Ti diffusion along the coincidence interface of Rh(111) with N-terminated TiN(111), matched at 16:13 surface cells, rotated by 13.9°, TiN strained by -0.4% and -0.4% / RPBE (remark: the same calculation in r2SCAN missed its lab check; an idealized interface) / relative stability of substitutional Ti (energy above the lowest-energy Ti state there): 0.00 eV / relative energy of the substitutional Ti–vacancy pair on Rh sites, referenced to the most stable Ti state there: 0.32 eV
Ti diffusion in bulk Mo / RPBE (remark: the same calculation in r2SCAN missed its lab check) / relative stability of substitutional Ti (energy above the lowest-energy Ti state there): 0.00 eV / relative energy of the substitutional Ti–vacancy pair on Mo sites, referenced to the most stable Ti state there: 2.77 eV